Simulation summary

carbon substituted for silicon at the (113) twin boundary in C54-structured TiSi2 (one impurity atom per 0.72 nm², a being the shortest cell edge and c the longest) was studied in RPBE (remark: not checked against measurements; the fracture surfaces are metastable), where its Rice-Wang change in the work of separation per solute atom (negative if embrittling) (solute at its most stable site on either fracture surface) equals -0.88 eV. Within ωB97M-V//ωB97X-D3(BJ), the gas-phase reaction Hf(CH3O)(MeCp)2(CH3) + cyclo[CH2SiH2CH2SiH2] → Hf(CH2SiH2CH2SiH2CH3)(CH3O)(MeCp)2 (second reactant: a molecular model of a carbosilane ring of two Si; surface modeled: a low-k organosilicate) (remark: not checked against measurements) is found to have a reaction enthalpy at 298 K of -111.2 kJ/mol, a Gibbs energy of reaction at 100 °C and 1 bar of -41.0 kJ/mol, a Gibbs energy of reaction at 200 °C and 1 bar of -21.2 kJ/mol, a Gibbs energy of reaction at 300 °C and 1 bar of -1.5 kJ/mol and a Gibbs energy of reaction at 400 °C and 1 bar of 18.2 kJ/mol.